At the G0W0 with spin-orbit coupling level, Hf₇Ba₂O₁₆ (R3̄) shows a theoretical VBM–CBM gap of 6.11 eV.
At the r2SCAN+rVV10 level, the (21̄1̄2) SrSiTeO₆ surface (P312) shows a CBM depth below vacuum (semi-local functional) of 2.80 eV and an ionization potential (semilocal DFT) of 7.33 eV.
According to HSEsol, Tl23CuMg4Cl32 (Cmmm) has a volume of 32.5 Å3/atom.
According to DFT (r2SCAN), FeTaP (Pnma) has a volume of 12.4 Å3/atom.